Simulation summary

SrTl(110) (Pm-3m) contact to ZrMo2O8(001) (C2/c) by r2SCAN+rVV10 with HSE06 band edges (remark: this method failed a lab check: a barrier's change between two metals on one substrate) => electron barrier 0.489 eV, hole barrier 3.84 eV
1L-Mo0.25W0.75Te2/1L-WS2 by r2SCAN+rVV10 with HSE06 band edges => electron barrier from the lower sheet into the upper 0.186 eV
Au(110) (Fm-3m) on top of RbAu(110) (Pm-3m) by r2SCAN+rVV10 (remark: this method failed a lab check: work of separation) => work of separation 1.39 J/m²
Fm-3m Al(111) on Pnma SrCaSn(001) by r2SCAN+rVV10 => shortest distance across 2.88 Å, interface dipole 1.57 eV
UMn6Ge6 (space group Immm), (001) face by r2SCAN => surface energy 1.3 J/m²
SrCaGe(001) (Pnma) grown on Sr4P2O(101) (I4/mmm) by r2SCAN+rVV10 with HSE06 band edges => valence offset (film less substrate) 1.11 eV, conduction offset (film less substrate) 0.0632 eV
monolayer BiOCl on Ag(111) by r2SCAN+rVV10 with HSE06 band edges (remark: this method failed a lab check: a barrier's change between two contacts, against spectra) => hole barrier 3.80 eV
Ag(100) (Fm-3m) on top of Sr2In2O5(100) (Ima2) by r2SCAN+rVV10 => shortest distance across 2.20 Å
Sb2Se3(101) (Pnma) on top of Si(110) (Fd-3m), coincidence cell 2 by r2SCAN+rVV10 => work of separation 0.841 J/m², shortest distance across 2.33 Å, interface dipole -0.0523 eV
ErAs(100) (Fm-3m) on top of Ca4Bi2O(001) (I4/mmm) by r2SCAN+rVV10 (remark: this method failed a lab check: work of separation) => work of separation 0.616 J/m²
CaCu2O2 (space group I41/amd) by r2SCAN => shear modulus 31 GPa, Young's modulus 83 GPa
1L-WTeSe/1L-PtSeTe by HSE06 with r2SCAN's spin-orbit shift => calculated lower sheet's gap 1.13 eV, calculated upper sheet's gap 1.49 eV
Pb2ZrTiO6(110) (I4mm) [perovskite (100)] grown on CaSnO3(01-12) (R-3) by r2SCAN+rVV10 with HSE06 band edges => valence offset (film less substrate) 1.54 eV
P-3m1 CaCd2Sb2(01-11) on Fm-3m MgO(100), fit 2 by r2SCAN+rVV10 => work of separation 0.207 J/m², shortest distance across 3.21 Å, interface dipole 0.271 eV
Ni2Si(101) (Pnma) contact to BN(0001) (P63/mmc) by r2SCAN+rVV10 with HSE06 band edges (remark: this method failed a lab check: a barrier's change between two metals on one substrate) => electron barrier 2.53 eV, hole barrier 2.99 eV
Pm-3m ScAl3(100) on Pa-3 MgSe2(100) by r2SCAN+rVV10 with HSE06 band edges (remark: this method failed a lab check: a barrier's change between two metals on one substrate) => electron barrier 2.01 eV, hole barrier 0.658 eV
junction between InGaN (In fraction 0.1875) and GaN, coherently strained to (0001)-oriented ZnO by HSE06 + SOC => electron barrier from the first layer into the second 0.464 eV, calculated first layer's gap 2.40 eV, calculated second layer's gap 3.04 eV
P impurity in Al at T = 550 K by r2SCAN => free energy of segregation to grain boundaries -0.584 eV, segregation energy at the deepest site -0.778 eV, volume added per dissolved atom -1.71 Å³
Y6WO12(11-20) (R-3) grown on Ba2ZnAs2(110) (Ibam) by r2SCAN+rVV10 with HSE06 band edges => valence offset (film less substrate) -3.17 eV, conduction offset (film less substrate) 0.131 eV
TaS2/monolayer phosphorene by r2SCAN+rVV10 with HSE06 band edges (remark: this method failed a lab check: a barrier's change between two contacts, against spectra) => electron barrier 1.36 eV, hole barrier 0.160 eV
P63/mmc Pm(0001) on Pnnm RuAs2(001) by r2SCAN+rVV10 => shortest distance across 2.76 Å, interface dipole -1.42 eV
Nb(110) (Im-3m) contact to AlNbO4(001) (C2/m) by r2SCAN+rVV10 with HSE06 band edges (remark: this method failed a lab check: a barrier's change between two metals on one substrate) => electron barrier 0.481 eV, hole barrier 4.63 eV
R-3m PdCoO2(01-15) on Pa-3 MgTe2(100) by r2SCAN+rVV10 => shortest distance across 1.95 Å, interface dipole -0.763 eV
MoTe2(0001) (P63/mmc) on top of ZrO2(101) (P42/nmc) by r2SCAN+rVV10 => work of separation 0.514 J/m², shortest distance across 3.26 Å, interface dipole -0.504 eV